Simulation summary

With RPBE-D3//r2SCAN+rVV10, we obtain for the CHF₃ adsorption complex on OH-covered amorphous SiO₂, with 4.1 OH groups/nm² (non-dissociative adsorption, θ = 0.69 nm⁻²) (remark: the same calculation in r2SCAN+rVV10 missed its lab check; one small patch, and a learned potential made the glass; the surface is metastable, as it has a lower form) a ΔE_ads (negative means binding) of -0.30 eV.